- otherwise hydrogen-covered silicon (110) face, band of the Ge-Cl stretch of Cl bonded to Ge (one mode per cell) at the reacting site before the step Cl* + H* → HCl(g) (at two top atoms that face each other across a trough (Ge-Cl and Ge-H)), 1.3 nm² cell: GGA-PBEsol mean length of the bonds involved in the stretch 2.207 Å
- hydroxylated α-Al2O3(0001), with 15.3 bridging OH per nm², band of the O-C stretch of CH3 bonded to O (2 modes per cell) at the reacting site after the step O-H* + SiPh(OMe)3 → O-SiPh(OMe)2* + MeOH, 1.4 nm² cell: r2SCAN+rVV10 (remark: the product may have lower forms) mean length of the bonds involved in the stretch 1.424 Å, longitudinal Cartesian force constant between the bonded atoms 20.7 eV/Å², fraction of the band's vibrational character from the assigned motion 73 %
- α-cristobalite SiO2(101) slab bearing 4.9 single silanols (≡Si-OH) per square nanometer of surface, band of the O-H stretch of OH bonded to Si (2 modes per cell) at the reacting site after the step O-HfBr3* + H2O → O-HfBr2(OH)* + HBr (earlier: HfBr4 binds at O-H and loses Br as HBr), 1.6 nm² cell: r2SCAN+rVV10 (remark: the product may have lower forms) mean length of the bonds involved in the stretch 0.963 Å, longitudinal Cartesian force constant between the bonded atoms 49.3 eV/Å²
- β-Si3N4(0001) with 6.0 NH2 and 6.0 NH per nm², band of the antisymmetric N-C stretch of CH3 bonded to N (2 modes per cell) at the reacting site before the step N-Hf(NH2)(NMe2)2* + NH3 → N-Hf(NH2)2(NMe2)* + HNMe2 (earlier: Hf(NMe2)4 binds at N-H and loses NMe2 as HNMe2, then NH3 replaces the grafted group's NMe2 with NH2, releasing HNMe2), 1.5 nm² cell: rev-vdW-DF2 mean length of the bonds involved in the stretch 1.451 Å
- bare monoclinic HfO2(-111), band of the symmetric C-H stretch of CH3 bonded to Si (the lower in wavenumber of 2 such; one mode per cell) at the reacting site after the step SiMe2(NMe2)2 → SiMe2(NMe2)* + NMe2*, 1.3 nm² cell: rev-vdW-DF2 (remark: the product may have lower forms) mean length of the bonds involved in the stretch 1.107 Å
- amorphous InGaZnO4 with 6.9 OH/nm², band of the symmetric C-H stretch of CH3 bonded to Al (2 modes per cell) at the reacting site before the step O-H* + O-AlMe2* → (O)2AlMe* + CH4 (earlier: AlMe3 monomer binds at O-H and loses Me as CH4), 1.2 nm² cell: r2SCAN+rVV10 (remark: one small patch, and a learned potential made the glass) mean length of the bonds involved in the stretch 1.098 Å
- clean (0001) surface of ruthenium, band of the antisymmetric N-C stretch of CH3 bonded to N (mixed with the rock of CH3 bonded to N; one mode per cell) at the reacting site before the step NMe2* + H* → HNMe2 (earlier: HNMe2 dissociates at a bond to H), 1.0 nm² cell: r2SCAN+rVV10 mean length of the bonds involved in the stretch 1.463 Å, longitudinal Cartesian force constant between the bonded atoms 18.4 eV/Å², fraction of the band's vibrational character from the assigned motion 54 %
- clean (110) surface of tungsten, band of the symmetric W-C stretch of C bonded to Mo, O and three W (mixed with the skeletal bend at C bonded to Mo, O and three W; the higher in wavenumber of 2 such; one mode per cell) at the reacting site after the step Mo(CO)6 → Mo(CO)5* + CO*, 1.1 nm² cell: GGA-PBEsol (remark: the product may have lower forms) mean length of the bonds involved in the stretch 2.204 Å
- bare Mo(110), band of the symmetric Mo-C stretch of CH3 bonded to three Mo (mixed with the rock of CH3 bonded to three Mo; one mode per cell) at the reacting site before the step Me* → CH2* + H* (earlier: Me is adsorbed alone), 1.1 nm² cell: GGA-PBEsol mean length of the bonds involved in the stretch 2.304 Å
- NH2/H-terminated GaN(10-10) (one NH2 on each surface Ga, one H on each surface N), band of the antisymmetric N-H stretch of weakly hydrogen-bonded NH2 bonded to Ga (4 modes per cell) at the reacting site before the step N-H* + HfCl4 → N-HfCl3* + HCl, 1.0 nm² cell: rev-vdW-DF2 mean length of the bonds involved in the stretch 1.026 Å
- bare Al(111), band of the antisymmetric Al-F stretch of F bonded to two Al (one mode per cell) at the reacting site after the step MoF6 → MoF5* + F*, 1.1 nm² cell: r2SCAN+rVV10 (remark: the product may have lower forms) mean length of the bonds involved in the stretch 1.884 Å, longitudinal Cartesian force constant between the bonded atoms 5.0 eV/Å²
- Si0.5Ge0.5(100) with OH on the Si atom and H on the Ge atom of every dimer, alternating sides along the row, band of the symmetric Hf-N stretch of N bonded to two C and Hf (mixed with the rock of CH3 bonded to N; symmetric N-C stretch of CH3 bonded to N; one mode per cell) at the reacting site after the step O-H* + Hf(NMe2)4 → O-Hf(NMe2)3* + HNMe2, 1.2 nm² cell: rev-vdW-DF2 (remark: one random arrangement of the alloy; the product may have lower forms) mean length of the bonds involved in the stretch 2.027 Å